First-principles data

- monoclinic ScInGa2Al4P8 (Pm): LDA (remark: doubtful: it includes the strain energy of another functional's geometry) energy of mixing from InGaAl2P4 and ScGaAl2P4 in the Pm structure -0.171 meV/atom